a-In–Ga–Zn–O with cation ratio In:Ga:Zn = 1:3:2, Ga atom (neighbours O at 1.80, 1.87 and 1.90 Å; nearest metal Zn at 2.79 Å; 1.58 Å from the defect) at an O vacancy (charge +1; the missing O was bonded to 1 Ga and 3 Zn; nearest metals Zn at 1.4 Å, Ga at 1.6 Å, Ga at 3.2 Å, Zn at 3.2 Å and Ga at 3.6 Å) / r²SCAN (remark: a learned potential made the glass; this form is never the stable one in HSE06) / s-orbital spin population in the atom's PAW sphere 0.050 electrons / p-projected spin density integrated over the atomic PAW sphere 0.082 electrons / net spin of d character in the atom's projector augmented-wave sphere 0.016 electrons